Q: What does HSE give for the Ca2NF (210) surface (No. 227) (Ca termination above Ca2N2F2, from the bulk band edges)?
A: The conduction band minimum below the vacuum level is 0.29 eV.

Q: What does HSE give for the double perovskite LiLa2SbO6 (10-1) surface (O termination above O and O, from the bulk band edges)?
A: The conduction band minimum below the vacuum level is 1.19 eV.

Q: What does r²SCAN give for the YGaF6 (100) surface (No. 225) (F termination above YGaF4, from the bulk band edges)?
A: The conduction band minimum below the vacuum level is 3.90 eV.

Q: What does r2SCAN+U give for the α-NiMoO4 (001) surface (No. 12) (2 O termination above Ni, 2 O (out of 3 O) and 2 Mo, from the bulk band edges)?
A: The conduction band minimum below the vacuum level is 4.34 eV.

Q: What does HSE give for the Ca3AsBr3 (310) surface (No. 221) (Br (out of CaAsBr) termination above a half layer of Ca2Br2, Br (out of CaAsBr) and Ca2Br2, from the bulk band edges)?
A: The conduction band minimum below the vacuum level is 2.61 eV.

Q: What does r²SCAN give for the (110) surface of SnSi2O6 (C2/c) (ending in O over SnO, from the bulk band edges)?
A: The conduction band minimum below the vacuum level is 3.64 eV.

Q: What does r2SCAN+rVV10 give for the C2H6K3O8P (100) surface (No. 2) (H termination above a half layer of O and K, from the bulk band edges)?
A: The conduction band minimum below the vacuum level is -0.27 eV.

Q: What does r2SCAN+rVV10 give for the Ba2SrSnSe4 (111) surface (No. 10) (Ba2SrSnSe4 termination above Ba2SrSnSe4, from the bulk band edges)?
A: The conduction band minimum below the vacuum level is 2.15 eV.

Q: What does HSE give for the TaS4 (11-1) surface (No. 15) (3 S termination above S, from the bulk band edges)?
A: The conduction band minimum below the vacuum level is 3.45 eV.

Task: estimate the r²SCAN result for the Ag2GaAlO4 (10-11) surface (No. 164) (a half layer of Ga termination above O, from the bulk band edges).
Answer: conduction band minimum below the vacuum level 3.58 eV

Task: estimate the HSE result for the (100) surface of CrSbSe3 (Pnma) (ending in Sb over Se, Se, Cr and 2 Se, from the bulk band edges).
Answer: conduction band minimum below the vacuum level 2.87 eV

Q: What does r²SCAN give for the Cs3TbF6 (100) surface (No. 225) (a half layer of Cs termination above F, from the bulk band edges) (remark: 4f levels left out)?
A: The conduction band minimum below the vacuum level is 0.27 eV.

Measurements on BaSe (cubic, Fm-3m) find an electron affinity of 0.95 eV (298 K).
Task: estimate the r2SCAN+rVV10 result for the (111) surface of BaSe (Pm-3m) (ending in half a plane of Ba over Se, from the bulk band edges).
Answer: conduction band minimum below the vacuum level 2.14 eV

Task: estimate the r²SCAN result for the Rb2WO4 (001) surface (No. 12) (O termination above O and Rb, from the bulk band edges).
Answer: conduction band minimum below the vacuum level 1.55 eV

Task: estimate the HSE result for the Mg2ZnN2 (211) surface (No. 139) (Mg termination above N, from the bulk band edges).
Answer: conduction band minimum below the vacuum level 3.17 eV

Q: What does r²SCAN give for the SrHf(AsO4)2 (101) surface (No. 12) (2 O termination above 2 O and As, from the bulk band edges)?
A: The conduction band minimum below the vacuum level is 3.19 eV.

Q: What does HSE give for the Sr3In2P4 (110) surface (No. 58) (P termination above In, Sr and P, from the bulk band edges)?
A: The conduction band minimum below the vacuum level is 3.22 eV.

Task: estimate the r²SCAN result for the BaSrLaBiO6 (1-12) surface (No. 2) (2 O termination above O, from the bulk band edges).
Answer: conduction band minimum below the vacuum level 3.33 eV

Q: What does HSE give for the (001) surface of LiSrN (P42/mmc) (ending in half a plane of LiN over Sr, from the bulk band edges)?
A: The conduction band minimum below the vacuum level is 0.84 eV.

Task: estimate the HSE result for the NaLuS2 (10-11) surface (No. 166) (a half layer of Na termination above S, from the bulk band edges).
Answer: conduction band minimum below the vacuum level 2.39 eV

Q: What does r2SCAN+rVV10 give for the (11-20) surface of KGaBr4 (R3c) (ending in 2 Br over Br, from the bulk band edges)?
A: The conduction band minimum below the vacuum level is 3.34 eV.

Q: What does r2SCAN+rVV10 give for the Sr2GeSe2S2 (110) surface (No. 40) (Se termination above S, from the bulk band edges)?
A: The conduction band minimum below the vacuum level is 3.87 eV.

Q: What does HSE give for the (211) surface of Y3Au3Sb4 (I-43d) (ending in Sb over Y, from the bulk band edges)?
A: The conduction band minimum below the vacuum level is 3.65 eV.

Q: What does r2SCAN+U give for the CaFe3O5 (001) surface (No. 63) (a half layer of Fe termination above O, from the bulk band edges)?
A: The conduction band minimum below the vacuum level is 3.21 eV.